First-principles data

We ran optB88-vdW//r2SCAN+rVV10 on the reaction OMe* + BuSH → SBu* + MeOH (BuSH = butanethiol) on α-cristobalite SiO2(101) with 4.9 OCH3 per nm² (1.63 nm² cell) (remark: r2SCAN+rVV10 missed its lab check on barriers) and found that its activation barrier (from the adsorbed state) is 1.90 eV and its transition-state energy (relative to the separated reactants) is 1.28 eV.